Compound & Symmetry & Case & Theory & Result \\
\hline
GeI2Cl2 & C2/c & (001) surface & r2SCAN+rVV10 & ionization potential 6.96 eV \\
Fe5Si2B & I4/mcm & element: Fe & r²SCAN & span of ⁵⁷Fe chemical isomer shifts among the iron sites 0.18 mm/s; ⁵⁷Fe Mössbauer quadrupole splitting ΔEQ 1.24 mm/s \\
V5Si3N & P6_3/mcm, #193 & - & r²SCAN & magnetic moment 0.00 μB/atom \\
La2Ge2Si & C2/m, #12 & - & r²SCAN & mass density 6.06 g cm⁻³; energy relative to competing phases 38 meV atom⁻¹; cohesive energy (E_coh) 4.87 eV per atom; DOS(EF) 0.45 per eV per atom \\